Q: What does r²SCAN give for hexagonal AlW3Zr2 in #194?
A: The ΔE_f is -0.19 eV per atom.

Task: estimate the r²SCAN result for cubic Al3Ru4Ta in #229.
Answer: ΔE_f -0.75 eV per atom